Computed values

formula  symmetry  functional  result
Ca3GeO5  I4/mcm  r2SCAN  Hill shear modulus 59.72 GPa; aggregate Young's modulus Y (VRH) 148.9 GPa; elastic stiffness constant C11 166.1 GPa; elastic stiffness constant C12 42.24 GPa; elastic stiffness constant C13 72.05 GPa
Pd2ZrMg  I4mm  MACE-MPA-0 (machine-learned potential)  Hill shear modulus 25.94 GPa; aggregate Young's modulus Y (VRH) 71.06 GPa; ω_max(Γ) of the simulation cell 247.4 cm-1; total energy with respect to the P4/mmm-ordered phase 10.10 meV/atom; ν (Hill average) 0.370; longitudinal sound speed in the polycrystalline material 4.046 km/s
CoRu8  I4/mmm  GFN1-xTB (tight binding)  Hill shear modulus 138.3 GPa; aggregate Young's modulus Y (VRH) 342.2 GPa; elastic stiffness constant C11 415.1 GPa; elastic stiffness constant C12 78.38 GPa; elastic stiffness constant C13 156.2 GPa; elastic stiffness constant C33 342.7 GPa
C8H9N3O2Se2  P-1  r²SCAN+D3(BJ)  Hill shear modulus 6.46 GPa; aggregate Young's modulus Y (VRH) 16.79 GPa; ν (Hill average) 0.300
Na2ScSbSe4  P2/m  PET-OMat-S (machine-learned potential)  Hill shear modulus 23.51 GPa; aggregate Young's modulus Y (VRH) 58.64 GPa; ν (Hill average) 0.247; longitudinal sound speed in the polycrystalline material 3.996 km/s; transverse sound velocity vt of the polycrystalline aggregate 2.317 km/s; Debye temperature ΘD from the average sound velocity 261.6 K
Pt5Co  C2/m  EAM (force field)  Hill shear modulus 74.83 GPa; aggregate Young's modulus Y (VRH) 206.3 GPa; ν (Hill average) 0.378; longitudinal sound speed in the polycrystalline material 4.375 km/s; transverse sound velocity vt of the polycrystalline aggregate 1.935 km/s; Debye temperature ΘD from the average sound velocity 267.7 K
SrGeH6  R-3m  PET-MAD-S 1.6 (machine-learned potential)  Hill shear modulus 19.92 GPa; aggregate Young's modulus Y (VRH) 50.95 GPa; elastic stiffness constant C11 71.78 GPa; elastic stiffness constant C12 20.01 GPa; elastic stiffness constant C13 11.27 GPa; elastic stiffness constant C33 123.4 GPa
SrMgS2O8  R-3  SevenNet-l3i5 (machine-learned potential)  Hill shear modulus 31.75 GPa; aggregate Young's modulus Y (VRH) 79.16 GPa; elastic stiffness constant C11 113.6 GPa; elastic stiffness constant C12 37.83 GPa; elastic stiffness constant C13 31.04 GPa; elastic stiffness constant C33 62.93 GPa